{"formula": "crystalline Zr3ScC4/amorphous Al2O3 interface, with 2 interfacial O atoms per nm²", "xc": "r2SCAN meta-GGA", "remark": "a learned potential made the glass", "work function of the metal surface exposed by separating the interface [eV]": 4.384, "unrelaxed interfacial separation energy per unit area [J/m2]": 3.404}
{"formula": "F-43m GaSb (110) on top of Pnma LaYO3 (001)", "xc": "r2SCAN+rVV10", "work of separation [J/m2]": 1.40, "shortest nearest-neighbour distance across the interface [Å]": 1.92}
{"formula": "Hf2Si on Si(111), with segregated Ge", "xc": "r2SCAN with HSE06 band edges", "remark": "this method failed its lab check", "n-SBH [eV]": 0.51, "p-SBH [eV]": 0.61}
{"formula": "NbRh on a 6H-SiC (000-1) substrate", "xc": "r2SCAN with HSE06 band edges", "remark": "this method failed its lab check", "n-SBH [eV]": 1.02, "p-SBH [eV]": 1.89}
{"formula": "P6/mmm NbAu2 (11-20) on top of Pnnm In4Se3 (010)", "xc": "r2SCAN+rVV10", "remark": "this method failed a lab check: work of separation", "work of separation [J/m2]": 0.95}
{"formula": "R-3m YOF(0001) on P41212 TeO2(110)", "xc": "r2SCAN+rVV10 with HSE06 band edges", "valence band offset Ev(YOF) − Ev(TeO2) [eV]": -0.61, "conduction band offset Ec(YOF) − Ec(TeO2) [eV]": 1.92}
{"formula": "HfOs on an AlP (001) substrate", "xc": "r2SCAN with HSE06 band edges", "remark": "this method failed its lab check", "n-SBH [eV]": 0.58, "p-SBH [eV]": 1.68}
{"formula": "I4/mcm AgAuF4 (110) on top of I-42d MgSiAs2 (110)", "xc": "r2SCAN+rVV10", "work of separation [J/m2]": 2.27, "shortest nearest-neighbour distance across the interface [Å]": 1.61, "interface dipole barrier [eV]": -0.09}
{"formula": "Fm-3m NiSi2 (110) on top of Fm-3m ScAs (100)", "xc": "r2SCAN+rVV10", "work of separation [J/m2]": 1.10, "shortest nearest-neighbour distance across the interface [Å]": 2.50, "junction contact potential [eV]": 0.34}
{"formula": "Fd-3m La2Zr2O7 (110) covered by Fm-3m Cu (110)", "xc": "r2SCAN+rVV10 with HSE06 band edges", "remark": "this method failed a lab check: a barrier's change between two metals on one substrate", "n-SBH [eV]": 1.83, "p-SBH [eV]": 3.72}
{"formula": "CuAl2 on a Ge (110) substrate", "xc": "r2SCAN with HSE06 band edges", "remark": "this method failed its lab check", "n-SBH [eV]": 0.60, "p-SBH [eV]": 0.05}
{"formula": "Pm-3m Ni3Ge (110) on top of P4/nmm PbBrF (001)", "xc": "r2SCAN+rVV10", "shortest nearest-neighbour distance across the interface [Å]": 2.33, "interface dipole barrier [eV]": -0.41}
{"formula": "Imma Zn2SnO4 (001) [spinel (100)] covered by P6_3/mmc NiSb (10-11)", "xc": "r2SCAN+rVV10 with HSE06 band edges", "remark": "this method failed a lab check: a barrier's change between two metals on one substrate", "n-SBH [eV]": 0.21, "p-SBH [eV]": 2.60}
{"formula": "largely disordered LuTi/amorphous Al2O3 interface, with 2 interfacial O atoms per nm²", "xc": "r2SCAN meta-GGA", "remark": "a learned potential made the glass; this method failed its lab check", "metal gate effective work function [eV]": 3.496}
{"formula": "P41212 SiO2(001) on Fm-3m TaN(100)", "xc": "r2SCAN+rVV10", "remark": "an idealized interface; this method failed its lab check", "inverse interface capacitance (electronic response only) [m²/F]": 0.6, "frozen-ion interfacial contribution to the equivalent oxide thickness [Å]": 0.2}
{"formula": "TiCr2 on an AlGaAs2 (110) substrate", "xc": "r2SCAN meta-GGA", "γ_int [J/m2]": 0.52}
{"formula": "P6/mmm NbAu2 (11-20) on top of P2_1/m Zn3Mo2O9 (001)", "xc": "r2SCAN+rVV10", "remark": "this method failed a lab check: work of separation", "work of separation [J/m2]": 1.66}
{"formula": "P63mc InN(11-20) on P63/mmc MoS2(0001)", "xc": "r2SCAN+rVV10 with HSE06 band edges", "valence band offset Ev(InN) − Ev(MoS2) [eV]": 0.06, "conduction band offset Ec(InN) − Ec(MoS2) [eV]": -0.70}
{"formula": "VNi2Ga on a ZnSe (001) substrate", "xc": "r2SCAN with HSE06 band edges", "remark": "this method failed its lab check", "n-SBH [eV]": 0.64, "p-SBH [eV]": 1.65}
{"formula": "HfRu on AlGaN2(000-1)", "xc": "r2SCAN with HSE06 band edges", "remark": "this method failed its lab check", "n-SBH [eV]": 1.49, "p-SBH [eV]": 2.69}
{"formula": "Rh2Ge on an InP (100) substrate", "xc": "r2SCAN meta-GGA", "γ_int [J/m2]": 0.15}
{"formula": "In0.3125Ga0.6875P/Si0.125Ge0.875 on GaAs(110)", "xc": "HSE06 + SOC", "valence band offset Ev(In0.3125Ga0.6875P) − Ev(Si0.125Ge0.875) [eV]": -0.889, "calculated energy gap of In0.3125Ga0.6875P [eV]": 1.924, "calculated energy gap of Si0.125Ge0.875 [eV]": 0.764}
{"formula": "R-3m SrCN2(01-12) on R-3m Ba3P2O8(0001)", "xc": "r2SCAN+rVV10", "work of separation [J/m2]": 0.47, "shortest nearest-neighbour distance across the interface [Å]": 2.72, "interface dipole barrier [eV]": 1.31}
{"formula": "AlN/Al0.75Ga0.25N on GaN(0001)", "xc": "HSE06 + SOC", "conduction band offset Ec(Al0.75Ga0.25N) − Ec(AlN) [eV]": -0.446, "calculated energy gap of AlN [eV]": 5.080, "calculated energy gap of Al0.75Ga0.25N [eV]": 4.544}
{"formula": "Pm-3m PrMg (110) on top of Pmmn Cu3Al (001)", "xc": "r2SCAN+rVV10", "work of separation [J/m2]": 2.53, "shortest nearest-neighbour distance across the interface [Å]": 2.59, "junction contact potential [eV]": -1.39}
{"formula": "TiNi3 on a 6H-SiC (000-1) substrate", "xc": "r2SCAN with HSE06 band edges", "remark": "this method failed its lab check", "n-SBH [eV]": 1.70, "p-SBH [eV]": 1.21}
{"formula": "In0.6875Al0.125Ga0.1875As0.6875Sb0.3125/InAs0.5625P0.125Sb0.3125 on GaSb(001)", "xc": "HSE06 + SOC", "valence band offset Ev(In0.6875Al0.125Ga0.1875As0.6875Sb0.3125) − Ev(InAs0.5625P0.125Sb0.3125) [eV]": -0.079, "calculated energy gap of In0.6875Al0.125Ga0.1875As0.6875Sb0.3125 [eV]": 0.356}
{"formula": "Si0.3125Ge0.6875–Si0.4375Ge0.5625 heterointerface, pseudomorphic on Si0.4375Ge0.5625(001)", "xc": "HSE06 + SOC", "conduction band offset Ec(Si0.4375Ge0.5625) − Ec(Si0.3125Ge0.6875) [eV]": -0.095, "valence band offset Ev(Si0.3125Ge0.6875) − Ev(Si0.4375Ge0.5625) [eV]": 0.131, "calculated energy gap of Si0.3125Ge0.6875 [eV]": 0.922, "calculated energy gap of Si0.4375Ge0.5625 [eV]": 0.958}
{"formula": "Fm-3m YN (100)/R-3c Fe2O3 (10-11) heterostructure", "xc": "r2SCAN+rVV10 with HSE06 band edges", "valence band offset Ev(YN) − Ev(Fe2O3) [eV]": 1.72, "conduction band offset Ec(YN) − Ec(Fe2O3) [eV]": -0.66}
{"formula": "Pnma InSbS3(001) on P-4m2 CdZnTe2(100) [zincblende (110)]", "xc": "r2SCAN+rVV10", "work of separation [J/m2]": 0.18, "shortest nearest-neighbour distance across the interface [Å]": 3.00, "interface dipole barrier [eV]": -0.05}
{"formula": "W substituting for Ti at the C49-TiSi2(131)/Si(111) interface", "case": "1.3·10¹⁴ at./cm²", "xc": "r2SCAN meta-GGA", "remark": "an idealized interface; this method failed its lab check", "segregation energy E_seg referenced to C49-TiSi2 bulk (negative = favors interface) [eV]": -1.27, "ΔΦBn (doped − undoped) [eV]": -0.03}
{"formula": "P2_1 HfZrO4 (001) [ferroelectric hafnia (100)]/Ia-3 Lu2O3 (100) heterostructure", "xc": "r2SCAN+rVV10 with HSE06 band edges", "valence band offset Ev(HfZrO4) − Ev(Lu2O3) [eV]": -0.78, "conduction band offset Ec(HfZrO4) − Ec(Lu2O3) [eV]": -0.77}